Simulation summary

compound  functional  electron effective mass [electron masses]  experiment
stishovite (SiO2)  DFT-PBEsol  0.43  SiO2 (amorphous): electron mass 0.5 m_e (film, tunnelling effective mass, thermally grown thin oxide, Fowler-Nordheim tunnelling)